{"formula": "rhombohedral GeTe", "case": "interstitial nitrogen atom (N_i)", "xc": "DD-RSH-CAM", "nearest-neighbor N-Ge distance (charge state -1) [angstrom]": 1.90, "nearest-neighbor N-Ge distance (charge state -3) [angstrom]": 1.96}
{"formula": "Hf(NMe2)4 adsorbed on bare In0.5Ga0.5As(110)", "case": "coverage 0.51 per nm², intact", "xc": "r2SCAN+rVV10", "remark": "the alloy is an ordered stand-in", "sum of the net atomic Bader charges over the adsorbate [e]": 0.12, "change in vacuum level on adsorption [eV]": -0.87}
{"formula": "interstitial O at the Σ9 (114)[1-10] symmetric tilt grain boundary in bcc Mo", "case": "one O atom per 0.21 nm² of boundary, pulled along its normal at 0 K with the lateral lattice held, 36-site bicrystal 4.5 Å across at its narrowest with boundaries 14 Å apart, strain counted from the clean bicrystal's length, tension positive", "xc": "DFT (PBEsol)", "stress along the loading direction at 12% strain [GPa]": 22.4}
{"formula": "low-density amorphous InGaZnO4 (5.53 g/cm³)", "case": "O atom (bonded to 2 In, 1 Ga and 1 Zn; 2.57 Å from the defect) at an O vacancy holding one H (charge +1; as H on metal; the missing O was bonded to 2 In, 1 Ga and 1 Zn; nearest metals Ga at 1.8 Å, In at 2.2 Å, In at 2.6 Å, Zn at 3.6 Å and Zn at 3.7 Å)", "xc": "HSE06 on r2SCAN geometries", "remark": "such values missed their lab check; a learned potential made the glass; includes a lasting rearrangement of the glass", "electric quadrupole coupling constant C_Q of the O-17 nucleus [MHz]": 3.61}
{"formula": "amorphous Si3N4 with 4.3 NH2 and 4.3 NH per nm²", "case": "Hf(NO3)4 adsorbed on a full inhibitor layer of acetylacetone (enol) (bound by Hacac + NH2* → C5H7O2* + NH3; 3.4 per nm²), 1.16 nm² cell", "xc": "rev-vdW-DF2//r2SCAN+rVV10", "remark": "not checked against measurements; one patch of a glass that a learned potential made; the slab has a lower form", "molecular ΔE_ads (negative for binding) [eV]": -1.44}
{"formula": "amorphous Al2O3 with 7.2 OH per nm²", "case": "Mo(CO)6 adsorbed on a full inhibitor layer of hexanethiol (bound by HexSH + OH* → C6H13S* + H2O; 4.5 per nm²), 1.11 nm² cell", "xc": "optB88-vdW//r2SCAN+rVV10", "remark": "not checked against measurements; one patch of a glass that a learned potential made; the slab has a lower form", "molecular ΔE_ads (negative for binding) [eV]": -0.63}
{"formula": "bare Co(0001)", "case": "reaction Ru(tmm)(CO)3 → C7H5O3Ru* + H* (by C-H scission; Ru(tmm)(CO)3 = tricarbonyl(trimethylenemethane)ruthenium) at a full inhibitor layer of ethanol (bound by EtOH → C2H5O* + ½ H2; 5.4 per nm²), 1.47 nm² cell, gas at 10 Pa", "xc": "transition-state theory on r2SCAN+rVV10", "remark": "not checked against measurements; an unconfirmed saddle; assumes that the H is carried off; the inhibitors move aside, over an unknown barrier; with estimated vibrations", "common logarithm of the net per-site reaction rate in s⁻¹ at 150 °C, competition from other reactions ignored": -12.0, "common logarithm of the net per-site reaction rate in s⁻¹ at 250 °C, competition from other reactions ignored": -10.0, "common logarithm of the net per-site reaction rate in s⁻¹ at 350 °C, competition from other reactions ignored": -8.7}
{"formula": "aqueous half-reaction [VOF3(OH)(H2O)]⁻ + H⁺ + e⁻ ⇌ [VOF3(H2O)]⁻ + H2O", "xc": "PBE0-D3(BJ)/SMD//B3LYP-D4 with no outer waters", "remark": "the same calculation in ωB97M-V/SMD missed its lab check; the method's mean absolute error on like measurements is 0.38 V", "E°_red (vs. SHE) [V]": 1.08}
{"formula": "monoclinic ZrO2", "sg": "P21/c", "case": "Os on Zr's site, net spin 2 μB at charge 0 and 1 μB at charge -1", "xc": "DD-r2SCAN", "remark": "such values missed their lab check", "emission FWHM at 0 K for electron capture in charge state 0 [eV]": 0.53}
{"formula": "hydroxylated wurtzite ZnO(0001), with 5.6 bridging OH per nm²", "case": "surface O atom (bonded to Zn, and to Hf of the adsorbate; accepting an H bond from O; 0.5 Å above the adsorbate-free surface's top heavy atom) beside the adsorbed product of the step O-H* + Hf(NMe2)4 → O-Hf(NMe2)3* + HNMe2, coverage 0.92 per nm²", "xc": "PBEsol ΔSCF on r2SCAN+rVV10 geometries", "remark": "its lab check passed, but had no case like this; the slab has an unscreened polarization field; the slab's own field lowers the top's lines by roughly 0.2 eV against the substrate's; the product may have lower forms", "O 1s core-level binding energy (CLBE, from the surface's pre-adsorption vacuum level, aligned to one measured peak) [eV]": 532.72, "O 1s binding energy shift relative to the substrate peak [eV]": -0.80}
{"formula": "reaction of HfI4 with CH3OH to form Hf(CH3O)I3 and HI in the gas phase", "xc": "ωB97X-D3(BJ)", "Hf–I interatomic distance for the bond that reacts in the first reactant [angstrom]": 2.64, "Mayer's bond order for the reacting hafnium-iodine bond in the first-listed reactant": 1.26, "Hirshfeld charge of Hf in the first reactant [e]": 0.39, "reacting H-O bond distance in reactant 2 [angstrom]": 0.96, "H–O Mayer bond order in the second reactant (reacting bond)": 0.98}
{"formula": "gas-phase dissociative electron attachment e⁻ + dmp → (CH3)2NCH2CH2CH + H⁻", "case": "parent molecule: 3-dimethylaminopropyl radical", "xc": "CCSD(T)//ωB97X-D3(BJ)", "remark": "not checked against measurements; a ground state's spin is unsure", "thermodynamic threshold (T = 0 K) [eV]": 3.88}
{"formula": "Ca-Zr co-doped wurtzite AlN with 12.5% Ca and 12.5% Zr on the cation sites", "case": "stress-free, one quasi-random Al36Ca6Zr6N48 cell, single domain", "xc": "r2SCAN meta-GGA", "remark": "not checked against measurements", "piezoelectric coefficient e33 [C/m²]": 1.92, "piezoelectric coefficient e31 [C/m²]": -0.65, "piezoelectric coefficient e15 [C/m²]": -0.28, "substrate-clamped piezoelectric coefficient (e31,f) [C/m²]": -1.56}
{"formula": "AlH(CH3)Br on Al-terminated Al3Ti(110)", "xc": "detailed balance with unit sticking on rev-vdW-DF2", "remark": "this method missed its lab check on binding energies", "log10 of the thermal desorption rate constant k_des in s⁻¹ at 200 °C": -1.5, "log10 of the thermal desorption rate constant k_des in s⁻¹ at 300 °C": 1.8, "log10 of the thermal desorption rate constant k_des in s⁻¹ at 400 °C": 4.0}
{"formula": "SiMe3(NH2) adsorbed on α-cristobalite SiO2(101) with 4.9 single silanols per nm²", "case": "coverage 0.61 per nm², intact", "xc": "RPBE-D3//r2SCAN+rVV10", "remark": "the same calculation in r2SCAN+rVV10 missed its lab check", "adsorption energy (negative if bound) [eV]": -0.86}
{"formula": "the aqueous cleavage of the Si-N bond of Si(NH2)2F-NHSiH3 (a cluster model of silicon nitride) by HO2⁻ (keeping its O-O bond)", "case": "3 further explicit waters, etchant at 1 mol/L, associative path", "xc": "B3LYP-D4/C-PCM", "remark": "this method missed its lab check; probably overstates the barrier, as another protonated group would leave first; ωB97M-V's Si-N barriers are far below those from measured etch rates", "increase in Gibbs energy at 25 °C across the pair of points setting the barrier in ωB97M-V [kJ mol⁻¹]": 40.0}